Q: What does vdW-DF2 give for a sheet of NbSn2PtS8 in P2/m (2 layers) (remark: doubtful)?
A: The density of states within about 0.2 eV of the Fermi level is 0.351 states/eV per atom.

Task: estimate the HSE12s result for a (110)-oriented surface of CoAu5 intermetallic in #123 (8.1 Å film) (remark: doubtful: the cells may be in different spin or electronic states, so their differences needn't come from the stated change).
Answer: density of states within about 0.2 eV of the Fermi level 0.247 states/eV per atom, spin polarisation near the Fermi level -0.10 % and largest spin moment on one atom 2.705 μB

Q: What does r²SCAN give for barium palladium copper phosphide (Ba2PdCuP2) in #187?
A: The density of states within about 0.2 eV of the Fermi level is 0.255 states/eV per atom.

Task: estimate the LDA result for a (100)-oriented slab of AgIn intermetallic (about 13 Å thick (on the ordered crystal's own axes)).
Answer: density of states within about 0.2 eV of the Fermi level 0.355 states/eV per atom

Task: estimate the HSEsol result for a (110)-oriented surface of Mg8La intermetallic in #139 (6.8 Å film).
Answer: density of states within about 0.2 eV of the Fermi level 0.425 states/eV per atom

Q: What does HSE give for a (110)-oriented surface of RhSn4 intermetallic in #68 (5.5 Å film)?
A: The density of states within about 0.2 eV of the Fermi level is 0.345 states/eV per atom.

Q: What does HSE give for a (11-20)-oriented surface of ordered Hf0.5Ti0.5VN2 in #160 (7.5 Å film)?
A: The density of states within about 0.2 eV of the Fermi level is 0.258 states/eV per atom.

Task: estimate the r²SCAN result for the (110) surface of PdSn in Pnma (9.9 Å film) (remark: doubtful).
Answer: density of states within about 0.2 eV of the Fermi level 0.327 states/eV per atom

Task: estimate the r²SCAN result for a (110)-oriented surface of Nb2MoNi intermetallic in #123 (6.8 Å film).
Answer: density of states within about 0.2 eV of the Fermi level 0.947 states/eV per atom

Q: What does r²SCAN give for a (110)-oriented surface of vanadium manganese cobalt silicide (VMnCoSi) in #216 (5.9 Å film) (remark: doubtful)?
A: The density of states within about 0.2 eV of the Fermi level is 0.714 states/eV per atom, the spin polarisation near the Fermi level is -32.04 % and the largest spin moment on one atom is 2.689 μB.

Q: What does r²SCAN give for a (100)-oriented surface of ScPd2In7 intermetallic in #139 (9.0 Å film) (remark: doubtful)?
A: The density of states within about 0.2 eV of the Fermi level is 0.574 states/eV per atom.

Task: estimate the TASK result for the (100) surface of Nb4Pt in C2/m (13.2 Å film).
Answer: density of states within about 0.2 eV of the Fermi level 0.929 states/eV per atom

Q: What does HSE give for a (11-20)-oriented surface of BaMgAu2 intermetallic in #166 (14.1 Å film)?
A: The density of states within about 0.2 eV of the Fermi level is 0.459 states/eV per atom.

Task: estimate the AM05 result for a (100)-oriented surface of barium palladium silicide (BaPdSi3) in #107 (4.4 Å film).
Answer: density of states within about 0.2 eV of the Fermi level 0.524 states/eV per atom

Q: What does HSE give for a (11-20)-oriented surface of Ti3VC2P2 in #156 (4.7 Å film)?
A: The density of states within about 0.2 eV of the Fermi level is 0.303 states/eV per atom.

Task: estimate the r²SCAN result for a (001)-oriented surface of nickel phosphide (Ni3P) in #63 (9.9 Å film).
Answer: density of states within about 0.2 eV of the Fermi level 0.584 states/eV per atom